Calculated properties

Compound	Symmetry	System	Functional	Result
cubic BAs	F-43m	-0.75% uniaxial strain along [110]	r²SCAN	strain energy 0.810 meV per atom; stress along the uniaxial loading direction (positive for tension) -2.461 GPa
c-BN	-	(001)-plane biaxial strain: -1.5%	GGA-PBE	strain energy 7.572 meV per atom; average in-plane stress (tensile positive) -13.74 GPa